Computed values

| Formula | Space group | Case | Functional | Result |
|---|---|---|---|---|
| Sr4PbSe5 | I4/m | on the lattice of Sr4PbS5 | HSE06 | calculated band gap 2.51 eV |
| intermetallic HfTaNb | Imma, #74 | - | PET-MAD-S 1.6 (machine-learned potential) | softest optical mode frequency at q = 0 (negative if unstable) 91.19 cm-1 |
| silver cadmium indium sulfide AgCd2InS4 | I-42m, #121 | - | PET-MAD-S 1.6 (machine-learned potential) | Voigt–Reuss–Hill shear modulus 13.01 GPa; E_VRH 36.28 GPa; elastic stiffness c11 66.82 GPa; elastic stiffness c12 52.90 GPa; elastic stiffness c13 52.56 GPa; elastic stiffness c33 64.77 GPa |
| ordered Cd0.75Zn0.25Se | P-4m2, #115 | - | BLYP | calculated band gap 0.44 eV |